{"formula": "Y4HfP5", "sg": "I4/mmm", "xc": "r2SCAN", "unscreened free-carrier plasma energy ħω_p [eV]": 3.55, "minimum principal-axis bare plasma energy ħω_p,min [eV]": 3.18, "lowest bulk plasmon energy [eV]": 0.93, "onset of interband transitions [eV]": 0.90, "photon-energy span of the clear window above the plasmon [eV]": 0.00, "solar absorptance of an opaque sample [%]": 62}
{"formula": "Ru₅Ir₃", "sg": "Pmm2", "xc": "r2SCAN", "unscreened free-carrier plasma energy ħω_p [eV]": 7.45, "minimum principal-axis bare plasma energy ħω_p,min [eV]": 6.91, "solar absorptance of an opaque sample [%]": 28, "daylight transmittance of a 10 nm film [%]": 7, "hyperbolic window width [eV]": 0.00, "average interband contribution to Im(ε) in the 800–2500 nm range": 54}
{"formula": "SrIn2Sn2", "sg": "P-3m1", "xc": "r2SCAN", "unscreened free-carrier plasma energy ħω_p [eV]": 2.46, "minimum principal-axis bare plasma energy ħω_p,min [eV]": 1.77, "lowest bulk plasmon energy [eV]": 11.70, "solar absorptance of an opaque sample [%]": 48, "daylight transmittance of a 10 nm film [%]": 13, "hyperbolic window width [eV]": 0.00}
{"formula": "ScGaAl", "sg": "P6₃/mmc", "xc": "r2SCAN", "unscreened free-carrier plasma energy ħω_p [eV]": 4.66, "minimum principal-axis bare plasma energy ħω_p,min [eV]": 3.89, "lowest bulk plasmon energy [eV]": 15.05, "−Re(ε)/Im(ε) at a wavelength of 633 nm": 0.04, "solar absorptance of an opaque sample [%]": 43, "daylight transmittance of a 10 nm film [%]": 25}
{"formula": "AgCu₂MnS₄", "sg": "I4̄2m", "xc": "r2SCAN", "unscreened free-carrier plasma energy ħω_p [eV]": 2.69, "minimum principal-axis bare plasma energy ħω_p,min [eV]": 2.60, "lowest bulk plasmon energy [eV]": 1.75, "photon-energy span of the clear window above the plasmon [eV]": 0.00, "solar absorptance of an opaque sample [%]": 55, "daylight transmittance of a 10 nm film [%]": 63}
{"formula": "Sc4Ru2PdCu", "sg": "R-3m", "xc": "r2SCAN", "unscreened free-carrier plasma energy ħω_p [eV]": 4.39, "lowest bulk plasmon energy [eV]": 12.45, "−Re(ε)/Im(ε) at a wavelength of 633 nm": 0.35, "solar absorptance of an opaque sample [%]": 40, "daylight transmittance of a 10 nm film [%]": 37, "hyperbolic window width [eV]": 0.00}
{"formula": "EuNi₂", "sg": "Fd3̄m", "xc": "r2SCAN", "unscreened free-carrier plasma energy ħω_p [eV]": 3.11, "lowest bulk plasmon energy [eV]": 9.14, "−Re(ε)/Im(ε) at a wavelength of 633 nm": 0.07, "solar absorptance of an opaque sample [%]": 42, "daylight transmittance of a 10 nm film [%]": 22, "average interband contribution to Im(ε) in the 800–2500 nm range": 36}
{"formula": "SrPdPt₂Ga₂", "sg": "P3̄m1", "xc": "r2SCAN", "unscreened free-carrier plasma energy ħω_p [eV]": 5.82, "minimum principal-axis bare plasma energy ħω_p,min [eV]": 4.03, "lowest bulk plasmon energy [eV]": 12.00, "−Re(ε)/Im(ε) at a wavelength of 633 nm": 0.21, "solar absorptance of an opaque sample [%]": 35, "daylight transmittance of a 10 nm film [%]": 36}
{"formula": "CaSnB", "sg": "P-6m2", "xc": "r2SCAN", "unscreened free-carrier plasma energy ħω_p [eV]": 4.32, "minimum principal-axis bare plasma energy ħω_p,min [eV]": 3.91, "lowest bulk plasmon energy [eV]": 13.75, "onset of interband transitions [eV]": 0.99, "solar absorptance of an opaque sample [%]": 59, "daylight transmittance of a 10 nm film [%]": 57}
{"formula": "Y2CuSi3", "sg": "Imm2", "xc": "r2SCAN", "unscreened free-carrier plasma energy ħω_p [eV]": 3.86, "minimum principal-axis bare plasma energy ħω_p,min [eV]": 3.26, "lowest bulk plasmon energy [eV]": 15.26, "solar absorptance of an opaque sample [%]": 47, "daylight transmittance of a 10 nm film [%]": 26, "hyperbolic window width [eV]": 0.00}
{"formula": "Zr2CoZn", "sg": "P4/mmm", "xc": "r2SCAN", "unscreened free-carrier plasma energy ħω_p [eV]": 2.84, "minimum principal-axis bare plasma energy ħω_p,min [eV]": 2.25, "lowest bulk plasmon energy [eV]": 14.78, "solar absorptance of an opaque sample [%]": 46, "daylight transmittance of a 10 nm film [%]": 23, "hyperbolic window width [eV]": 0.00}
{"formula": "Li₂BaAl₂Ge₂", "sg": "R3̄m", "xc": "r2SCAN", "unscreened free-carrier plasma energy ħω_p [eV]": 2.08, "minimum principal-axis bare plasma energy ħω_p,min [eV]": 1.71, "lowest bulk plasmon energy [eV]": 12.35, "onset of interband transitions [eV]": 0.54, "solar absorptance of an opaque sample [%]": 53, "daylight transmittance of a 10 nm film [%]": 17}
{"formula": "ZrTi2Ir2In3", "sg": "Amm2", "xc": "r2SCAN", "unscreened free-carrier plasma energy ħω_p [eV]": 2.13, "minimum principal-axis bare plasma energy ħω_p,min [eV]": 1.63, "lowest bulk plasmon energy [eV]": 13.86, "−Re(ε)/Im(ε) at a wavelength of 633 nm": 0.08, "solar absorptance of an opaque sample [%]": 40, "daylight transmittance of a 10 nm film [%]": 19}
{"formula": "LaPt₅Si₂", "sg": "Immm", "xc": "r2SCAN", "unscreened free-carrier plasma energy ħω_p [eV]": 3.58, "minimum principal-axis bare plasma energy ħω_p,min [eV]": 3.27, "lowest bulk plasmon energy [eV]": 15.74, "solar absorptance of an opaque sample [%]": 44, "daylight transmittance of a 10 nm film [%]": 26, "hyperbolic window width [eV]": 0.00}
{"formula": "Sr₃Cu₃Zn₂", "sg": "Cmcm", "xc": "r2SCAN", "unscreened free-carrier plasma energy ħω_p [eV]": 3.24, "minimum principal-axis bare plasma energy ħω_p,min [eV]": 2.33, "lowest bulk plasmon energy [eV]": 5.76, "−Re(ε)/Im(ε) at a wavelength of 633 nm": 0.99, "solar absorptance of an opaque sample [%]": 30, "daylight transmittance of a 10 nm film [%]": 41}
{"formula": "Y₂Ni₄Al₃", "sg": "Cmce", "xc": "r2SCAN", "unscreened free-carrier plasma energy ħω_p [eV]": 3.30, "minimum principal-axis bare plasma energy ħω_p,min [eV]": 2.96, "lowest bulk plasmon energy [eV]": 14.79, "−Re(ε)/Im(ε) at a wavelength of 633 nm": 0.21, "solar absorptance of an opaque sample [%]": 39, "daylight transmittance of a 10 nm film [%]": 26}